{"formula": "Fm-3m Co2FeSi(110) on F-43m AlP(110)", "xc": "r²SCAN+rVV10 with HSE06 band edges", "remark": "this method failed a lab check: a barrier's change between two metals on one substrate", "Ec − EF at the interface [eV]": 0.15, "EF − Ev at the interface [eV]": 2.11}
{"formula": "a-Ca0.7Be0.3O on GaN", "xc": "r²SCAN with hybrid band edges", "remark": "a learned potential made the glass; this method failed a lab check: barrier for electrons", "barrier height for electrons going from GaN to Ca0.7Be0.3O [eV]": 1.124}
{"formula": "β-Ga2O3(010) covered by Ta2Co", "xc": "r²SCAN with HSE06 band edges", "remark": "this method failed its lab check", "Ec − EF at the interface [eV]": -0.05, "EF − Ev at the interface [eV]": 4.24}
{"formula": "Ge(110) covered by ScCu", "xc": "r²SCAN with HSE06 band edges", "remark": "this method failed its lab check", "Ec − EF at the interface [eV]": 0.41, "EF − Ev at the interface [eV]": 0.25}
{"formula": "SiGe(100) covered by CoZn13", "xc": "r²SCAN with HSE06 band edges", "remark": "this method failed its lab check", "Ec − EF at the interface [eV]": 0.72, "EF − Ev at the interface [eV]": 0.31}
{"formula": "Fm-3m Pt(100) on Fd-3m La2Sn2O7(100)", "xc": "r²SCAN+rVV10 with HSE06 band edges", "remark": "this method failed a lab check: a barrier's change between two metals on one substrate", "Ec − EF at the interface [eV]": 3.07, "EF − Ev at the interface [eV]": 1.37}
{"formula": "BaO-terminated cubic perovskite-structured BaZrO3(001)–Nb(110) interface", "xc": "r²SCAN+rVV10 with HSE06 band edges", "Ec − EF at the interface [eV]": 0.63}
{"formula": "HfN(100)/RbTbS2(10-11) interface", "xc": "r²SCAN+rVV10 with HSE06 band edges", "remark": "this method failed a lab check: a barrier's change between two metals on one substrate; 4f levels left out", "Ec − EF at the interface [eV]": 0.20, "EF − Ev at the interface [eV]": 2.93}